First-principles data

| Formula | Symmetry | Case | Theory | Ionisation energy [eV] |
|---|---|---|---|---|
| SrCaMn2O6(010) surface | Pmc2_1 | top layer 2 O, then O, from the bulk band edges | r2SCAN+U | 6.58 |